Cs₄PtP₂S₈ (P1̄)
functional: r²SCAN+rVV10
elastic stiffness constant C24: -2.2 GPa
elastic stiffness constant C25: 1.8 GPa
elastic stiffness constant C26: -0.8 GPa
elastic stiffness constant C34: -6.3 GPa
elastic stiffness constant C35: 4.3 GPa
elastic stiffness constant C36: 0.3 GPa

Cs₂CuPS₄ (Fddd)
functional: r²SCAN+rVV10
energy separation ΔE to the next valence band: 0.00 eV

AgHgCl (Pmn2₁)
functional: hybrid DFT (HSE06)
calculated electronic band gap: 0.3 eV

C₁₂H₁₄N₂O₅ (P1̄)
functional: r²SCAN+rVV10
cell volume per atom: 9 Å³/atom

Tl2FeCl3F (Immm)
functional: r²SCAN+U+rVV10
distance to the convex hull: 0.0 meV atom⁻¹
density ρ: 5.90 g/cm³
formation enthalpy with spin-orbit coupling: -1.430 eV atom⁻¹

RbBaAs₃ (C2/m)
functional: r²SCAN+rVV10
heat of formation: -0.8 eV atom⁻¹

La4RuCu (C2/c)
functional: DFT (r2SCAN)
calculated electronic band gap: 0.0 eV

Cu₅Zn₄Ga (P4/mmm)
functional: DFT (r2SCAN)
electronic DOS at the Fermi energy: 0.22 per eV per atom